Computed values

At the MACE-MPA-0 (machine-learned potential) level, MnCo2Pt9 (P4/mmm, No. 123) shows a mean atomic volume of 15 A^3/atom.